Computed values

Crystal	System	Functional	Remark	Result
shorted MIM capacitor with a wurtzite Al0.75Sc0.25N(0001) dielectric and Mo(110) electrodes	8 cation planes thick, ordered alloy with zigzag chains of the rarer cation, bcc Mo strained to fit the film, abrupt single-domain model, at the interface that the polarization points toward	r2SCAN+rVV10	not checked against measurements; the electrode is strained by up to 6.3%	areal density of contacts between nitrogen in the film and molybdenum in the electrode 1.4 per nm²; minimum N(film)–Mo(electrode) interatomic distance d_min 2.56 angstrom; avg. contact length, film N to electrode Mo 2.56 angstrom; areal density of contacts between aluminum in the film and molybdenum in the electrode 18.1 per nm²; minimum Al(film)–Mo(electrode) interatomic distance d_min 2.80 angstrom; avg. contact length, film Al to electrode Mo 2.97 angstrom
shorted MIM capacitor with a wurtzite Al0.67Sc0.33N(0001) dielectric and Mo(110) electrodes	8 cation planes thick, ordered alloy with zigzag chains of the rarer cation, bcc Mo strained to fit the film, abrupt single-domain model, with 1 N added for each outermost cation at its top interface, polarized toward the top interface, at the interface that the polarization points toward	r2SCAN+rVV10	not checked against measurements	areal density of contacts between nitrogen in the film and molybdenum in the electrode 33.8 per nm²; minimum N(film)–Mo(electrode) interatomic distance d_min 1.93 angstrom; avg. contact length, film N to electrode Mo 2.07 angstrom; areal density of contacts between scandium in the film and molybdenum in the electrode 10.9 per nm²; minimum Sc(film)–Mo(electrode) interatomic distance d_min 3.25 angstrom; avg. contact length, film Sc to electrode Mo 3.54 angstrom